Calculations on the (101) surface plane of tetragonal Fe5Co4Pd in P4/m (10.4-Å-thick slab) with r2SCAN+rVV10 yield a magnetization M of 2.31 Bohr magnetons per atom.
Calculations on Hg_{Al} (site 4 of 6) in triclinic IrPtNi4Al6 in P1 (sublattice concentration 1/18) with rMS-RPBEl (remark: doubtful: it includes the strain energy of another functional's geometry) yield a substitutional energy of 2.38 eV.
With r2SCAN+SOC, we obtain for the (110) surface plane of orthorhombic InAlBP3 in Pmn21 (10.5-Å-thick slab) a VBM depth below vacuum of 5.06 eV.
Calculations on Mn_{Ge}^× in a sheet of Mn2GeI6 (36-atom simulation cell) with r2SCAN+rVV10 (remark: not the ground state) yield a M_tot per cell of 45 μ_B and a max. atomic spin moment m_s of 4.664 μ_B.